Computed values

We ran r2SCAN meta-GGA on Mo on the Al site in ordered In₀.₅Al₀.₅P in P4̄m2 (remark: this charge state isn't settled) and found that its Mo–P nearest-neighbour bond length for charge 0 is 2.38 Å and its distance of the Mo atom from the lattice site, charge 0 is 0.00 Å.